{"formula": "Ti4C2O", "sg": "C2/m", "case": "interstitial He", "xc": "DFT-r2SCAN", "binding energy (BE) of one additional He atom [eV]": -2.54, "excess volume of the cell with one added He atom over the pristine cell [Å^3]": 4.3, "M_tot(host cell + one He atom) − M_tot(host cell) [μ_B]": 0.00}
{"formula": "O13Sc2Zr5", "sg": "R3, no. 146", "case": "(0001) surface plane", "xc": "DFT-r2SCAN", "surface energy γ [J/m^2]": 1.08}
{"formula": "delafossite CoCuO2", "xc": "DFT-r2SCAN", "computed smallest direct gap [eV]": 1.56}
{"formula": "ZnIn3P4", "sg": "P-43m", "xc": "r2SCAN+rVV10", "mass per unit volume [g/cm^3]": 4.64, "ΔE vs. competing phases [meV per atom]": 90, "cohesive energy of the solid [eV atom⁻¹]": 3.22, "D(EF) [per eV per atom]": 0.33}
{"formula": "Cs2Sn2O3", "sg": "I213", "xc": "DFT-r2SCAN", "bulk modulus B [GPa]": 22}
{"formula": "Hf3SiO8", "sg": "I-42m", "xc": "DFT-HSE06", "computed band-gap energy [eV]": 6.30}
{"formula": "Er4Mg3Si2", "sg": "P2/m, no. 10", "case": "(0 1 2) surface plane", "xc": "DFT-r2SCAN", "surface energy γ [J/m^2]": 1.04}
{"formula": "C11Na2V6", "sg": "Fmmm, no. 69", "xc": "DFT-r2SCAN", "G-modulus [GPa]": 60, "elastic modulus (E) [GPa]": 154}
{"formula": "CHf4O10", "sg": "P21, no. 4", "xc": "DFT-r2SCAN", "atomic volume [Å^3/atom]": 11.6}
{"formula": "Co8S13Se3", "sg": "Pm, no. 6", "xc": "DFT-r2SCAN", "G-modulus [GPa]": 58, "elastic modulus (E) [GPa]": 150}
{"formula": "Cs2HfLi2S4", "sg": "P42/mcm, no. 132", "xc": "DFT-r2SCAN", "atomic volume [Å^3/atom]": 28.8}
{"formula": "Co2O6Te", "sg": "P-31m, no. 162", "xc": "r2SCAN+U+rVV10", "formation energy from the elements [eV atom⁻¹]": -1.10}
{"formula": "Ba9Ge3N10", "sg": "P63/m, no. 176", "case": "compare: mixture", "xc": "DFT (LDA)", "DFT-LDA atomic volume [Å^3/atom]": 20.36, "LDA formation energy [eV atom⁻¹]": -0.752}
{"formula": "Fe3Co3As", "sg": "R3m", "xc": "a learned potential, on a structure that the potential relaxed and DFT didn't", "V_MLIP (MLIP-relaxed geometry, not DFT-relaxed) [Å^3/atom]": 12.54, "E_f (MLIP energy and geometry, not DFT-relaxed) [eV atom⁻¹]": -0.045, "ΔE_MLIP vs. competing phases (MLIP-relaxed, not DFT-relaxed) [meV per atom]": 118}
{"formula": "K2Sc3Zr6O6N6", "sg": "Cm", "xc": "DFT-r2SCAN", "bulk modulus B [GPa]": 130}
{"formula": "C39Si41", "sg": "P-4, no. 81", "xc": "DFT-r2SCAN", "bulk modulus B [GPa]": 221}
{"formula": "FGdO15Zr7", "sg": "P1, no. 1", "xc": "DFT-r2SCAN", "remark": "the magnetic order is undecided", "magnetic moment [μ_B/atom]": 0.29}
{"formula": "Zn2Be4SeS5", "sg": "Cm", "xc": "DFT-HSE06", "computed band-gap energy [eV]": 3.82}
{"formula": "SrIr4In2Ge4", "sg": "I-42m", "xc": "the study of doping limits (r2SCAN, against HSE06's band edges)", "E_pin(p-type) − E_VBM [eV]": -0.41}
{"formula": "MgAl6Si4C9", "sg": "C2/c", "xc": "HSEsol", "atomic volume [Å^3/atom]": 10.8}
{"formula": "TlGaCl6", "sg": "P21212", "xc": "r2SCAN+rVV10", "formation energy from the elements [eV atom⁻¹]": -1.12}
{"formula": "Al4Ge3O12", "sg": "C2/c, no. 15", "xc": "HSE06 with spin-orbit coupling where it matters, over all directions", "me* [m_0]": 0.42}
{"formula": "BaSbSc4SnTe4", "sg": "P2/m, no. 10", "xc": "DFT-r2SCAN", "computed band-gap energy [eV]": 0.00}
{"formula": "GeSi3", "sg": "P-4m2", "case": "(110) surface", "xc": "DFT-r2SCAN", "surface energy γ [J/m^2]": 1.56}